Simulation summary

* gaseous dmp, name: 3-dimethylaminopropyl radical: ωB97M-V//ωB97X-D3(BJ) AEA 0.04 eV
* α-aluminum(III) oxide (R-3c, No. 167), Cl_{O}, minimum-energy configuration at every charge state: HSE06 (remark: not checked against measurements) relaxation volume ΔV_rel of the +1 charge state, Fermi energy at the valence band edge 11.5 Å^3, V_rel (q = +1, E_F = CBM) 19.7 Å^3, strain derivative of the defect formation energy, dE_f/dε, for biaxial tension in the (001) plane, q = +1, E_F at the VBM -197 meV/%, lowest slope of formation energy vs. tensile strain among defect orientations, uniaxial stress along [100], charge +1, Fermi level at the valence band maximum -86 meV/%, max. dE_f/dε over orientations (uniaxial stress ∥ [100], tensile ε > 0, q = +1, E_F = E_VBM) -61 meV/%
* gas-phase reaction Mo(CO)5 → Mo(CO)4 + CO: PBE0-D3(BJ) (remark: this method missed its lab check) enthalpy of bond dissociation at 298 K 164.5 kJ/mol, reaction entropy at 298 K and 1 bar 156 J/(mol K)
* polar orthorhombic ZrO2 (space group 29) with cation-site Y at 6.25% and compensating O vacancies on 1.56% of the O sublattice, (111) growth plane, -1% biaxial strain, disorder represented by a single quasi-random Zr30Y2O63 supercell: HSE06 on r2SCAN+rVV10 geometries (remark: not checked against measurements) calculated band gap (counting any defect levels) 4.81 eV
* Ti single atom on suspended monolayer h-BN with a single V_N defect, relaxed adsorption geometry, approach from above, periodic sheet of 71 atoms: r2SCAN+rVV10 top filled electronic level, measured from the vacuum level on the side where the atom sits -3.70 eV, LUMO level, with the atom-side vacuum level as zero -2.68 eV
* HfCp(NMe2)3 adsorbed on bare β-Ga2O3(010), coverage 0.73 per nm², intact: HSE06-D3//r2SCAN+rVV10 (remark: not checked against measurements; partly dissociated, with a bond stretched by over 18%; the surface is metastable, as it has a lower form; a bond of the surface opens) adsorption energy E_ads (negative = exothermic) -4.11 eV
* hexafluorobutadiene adsorbed on Mo(110), with half a layer of O in threefold hollows (2×1), non-dissociative adsorption, θ = 0.89 nm⁻²: r2SCAN+rVV10 (remark: a bond of the surface opens) Bader net charge on the adsorbed molecule or its fragments -1.02 e, ΔΦ_ads 0.37 eV
* amorphous oxide with a metal composition of In:Ga:Zn = 1:1:2, O atom (bonded to 1 In and 2 Zn at 1.91 to 2.14 Å), defect-free quenched configuration #4: LAK on r2SCAN geometries (remark: such values missed their lab check; a learned potential made the glass) ¹⁷O QCC (C_Q) 2.53 MHz